Q: What does DFT (r2SCAN) give for ZnSc8Hf4Zr2N15 (space group I4/m)?
A: The density ρ is 7.40 g/cm^3, the decomposition energy ΔE_d (compound minus competing phases) is 39 meV per atom, the cohesive energy is 6.73 eV per atom and the density of states at the Fermi level is 0.18 per eV per atom.